Simulation summary

Crystal; Case; Theory; Remark; q(EF = E_VBM), GaN [e]; Charge state with the lowest formation energy for EF at the CBM of GaN [e]
O vacancy close to the GaN(1-100)/SiO2 interface; within a-SiO2, 4.5 Å beyond interface 1, first shell of 2 Si; r2SCAN; "one site in one model; shallow levels aren't counted"; 2; 0.00
N vacancy with added F near the Al2O3/GaN(0001) interface; at a depth of 6.2 Å in GaN, measured from interface 2 between its N face (000-1) and Al2O3; r2SCAN; "one site in one model; shallow levels aren't counted"; 2; 0.00
an N vacancy with added H near the interface of Si3N4 on the polar faces of GaN; 1.5 Å into the amorphous Si3N4 from interface 1, the Ga face, (0001), of GaN against Si3N4; HISS; "one site in one model; shallow levels aren't counted; the passivant doesn't stay bonded at the defect; the defect moves or rebonds away from this site"; 2; 0.00